With LDA, we obtain for a neutral vacant Zn site in zinc telluride (ZnTe) in I-4m2 (32-atom supercell at -1% equibiaxial strain parallel to (001), Te-rich growth conditions) (remark: doubtful: it includes the strain energy of another functional's geometry) a formation energy of 1.49 eV.
Calculations on a neutral vacant O site (next to 3 Cd and 1 Zn) in CdZn2O3 in P63mc (48-atom cell, μ_i = μ_i(pure element)) with MACE-MPA-0 (machine-learned potential) yield a formation energy of 2.55 eV.
With r2SCAN+rVV10, we obtain for a neutral W antisite on the Mo site in ordered W0.5Mo0.5Se2 in Pmmn (24-atom cell, μ_i = μ_i(pure element)) (remark: doubtful: it includes the strain energy of another functional's geometry) a formation energy of 0.45 eV.
Calculations on a neutral Cu interstitial in beta-Sn3N4 in P63/m (28-atom cell, N-rich) with PBE yield a formation energy of 1.22 eV.
Calculations on a neutral In-on-Al antisite (site 1 of 2) in In3Al2As5 in R3m (40-atom cell, from the pure elements) with PBEsol yield a formation energy of 0.37 eV.
Calculations on a neutral Cs interstitial in hexagonal perovskite caesium magnesium chloride (30-atom cell, μ_i = μ_i(pure element)) with PBE yield a formation energy of 2.53 eV.
Calculations on a neutral As antisite on the In site (site 4 of 6) in ordered InP0.5As0.5 in Pmm2 (24-atom cell, μ_i = μ_i(pure element)) with PET-OMAD-S+D3(BJ) (machine-learned potential) yield a formation energy of 1.77 eV.
With SCAN, we obtain for a neutral vacant Ti site in titanium(III) nitride (TiN) in P63/mmc (36-atom simulation cell, N-rich chemical potentials) (remark: doubtful: it includes the strain energy of another functional's geometry) a formation energy of 0.55 eV.